1. sodium yttrium oxide (space group R-3m, no. 166), temperature: 300, grain: 20: Boltzmann equation in PET-MAD, on a structure that the potential relaxed and DFT didn't wave-like tunneling fraction of κL at room temperature from the Boltzmann transport equation with a machine learning potential 3 %, fractional four-phonon scattering rate Γ4/Γ_tot of heat-carrying phonons at room temperature from the Boltzmann transport equation (BTE) using an ML interatomic potential 14 %, phonon mean free path at which the normalized cumulative κL reaches 0.5 (BTE with an MLFF, T = 300 K) 12.9 nm, direction-averaged κL for 20 nm grains at room temperature from the phonon BTE with an MLIP 3.91 W m-1 K-1
2. Li5PS4Br2 (space group P1), temperature: 300: Boltzmann equation in PET-MAD, on a structure that the potential relaxed and DFT didn't wave-like tunneling fraction of κL at room temperature from the Boltzmann transport equation with a machine learning potential 14 %, fractional four-phonon scattering rate Γ4/Γ_tot of heat-carrying phonons at room temperature from the Boltzmann transport equation (BTE) using an ML interatomic potential 15 %, phonon mean free path at which the normalized cumulative κL reaches 0.5 (BTE with an MLFF, T = 300 K) 23.1 nm